- Cd2SnGeN4 [I-4]: PET-MAD-S 1.6 (machine-learned potential) ΔHf -0.01 eV atom⁻¹
- Li2MgIr3Ni3Ga3 [Imm2]: GGA-PBEsol ΔHf -0.36 eV atom⁻¹
- Rh3P3I5F [P31m]: HSE06+D3(BJ) ΔHf -0.75 eV atom⁻¹
- ScHfB4 [Immm]: MS0 (remark: doubtful: it includes the strain energy of another functional's geometry) ΔHf -0.92 eV atom⁻¹
- CaCuAl [P4/nmm]: GGA-PBEsol ΔHf -0.26 eV atom⁻¹
- W2GeSi3 [C2]: SG4 (remark: doubtful: it includes the strain energy of another functional's geometry) ΔHf -0.28 eV atom⁻¹
- LaYPtGe [Amm2]: PET-MAD-S 1.6 (machine-learned potential) ΔHf -1.14 eV atom⁻¹
- HfPd2Cu [I4/mmm]: rVV10 ΔHf -0.62 eV atom⁻¹